Computed values

crystal, space group, system, functional, remark, result
Sr14Sn3As12, #146, -, r2SCAN and r2SCAN+rVV10, signs depend on the cell's orientation, r33^el 0.57 pm/V; r51^el 2.38 pm/V; r22^el 1.24 pm/V; r13^el 2.32 pm/V; r11^el 0.41 pm/V; r41^el 0.00 pm/V
Ag2HgSnSe2S2, #5, conduction electrons, HSE06+SOC, -, peak τ-scaled power factor σS²/τ at 300 K 1.2 ×10¹⁰ W/(m K² s); peak τ-scaled power factor σS²/τ at 600 K 3.5 ×10¹⁰ W/(m K² s); peak τ-scaled power factor σS²/τ at 900 K 6.4 ×10¹⁰ W/(m K² s)